Simulation summary

Compound, Case, Functional, Remark, Result
"Ge(100)-(2×1), with one H on each dimer atom", "etch step (*Ge)2(*GeH)GeH + H2O(g) + NH3(g) → (*Ge)2(*GeH)Ge(OH) + H2(g) + NH3(g) (H2O replacing H, with NH3 as the proton's relay), 1.28 nm² cell", r2SCAN+rVV10, "its k-points omit Γ, so the gap may be too wide", "slab LUMO energy vs. vacuum after reaction, with any gas-phase product removed -3.56 eV"
H-terminated Si(110) (one H per surface Si atom), "etch step (*Si)(*SiH)2SiF + HF(g) + HF(g) → (*Si)(*SiH)SiF2 + *SiH2 + HF(g) (HF breaking the Si-Si chain bond, with a second HF as the proton's relay), supercell cross-section 1.25 nm²", HSE06-D3(BJ)//r2SCAN+rVV10, "its k-points omit Γ, so the gap may be too wide", "slab LUMO energy vs. vacuum after reaction, with any gas-phase product removed -3.26 eV"
OH-terminated α-cristobalite SiO2(101) with 4.9 OH nm⁻² as single silanols, "reaction O-Zr(C5H5)(NMe2)2* + NH2 → O-Zr(C5H5)(NMe2)(NMeCH2)* + NH3 (hydrogen abstraction by a radical; following O-H* + ZrCp(NMe2)3 → O-Zr(C5H5)(NMe2)2* + HNMe2; the grafted Zr is bonded to one O of the surface), slab area 1.63 nm² per cell", HSE06-D3(BJ)//r2SCAN+rVV10, -, energy of the slab's lowest unoccupied state relative to the vacuum level after reaction and removal of any gas-phase product -1.93 eV
Si(110) with all other surface sites terminated by H, "reaction Si2H5* + H* → SiH2* + SiH4(g) (elimination from an adsorbed fragment; the group's SiH3 leaves with the other site's H, and its Si atom bonds to that site) at two bonded surface atoms (Ge-Si2H5 and Ge-H), slab area 1.25 nm² per cell", r2SCAN+rVV10, "its k-points omit Γ, so the gap may be too wide", energy of the slab's lowest unoccupied state relative to the vacuum level after reaction and removal of any gas-phase product -3.18 eV